Formula, Symmetry, System, Theory, Remark, Result
CuMoO₃, P1, -, r2SCAN, -, volume 13.5 Å³ per atom
PdTiO2, Cmcm, -, r2SCAN+U, the magnetic order is undecided, magnetic moment per atom 0.09 μB/atom
SiB5C, Cm, (22-1) surface, r2SCAN, may be polar, E_surf 2.62 J/m2
TaSe, P21/m, -, r2SCAN+rVV10, -, E_form -0.73 eV/atom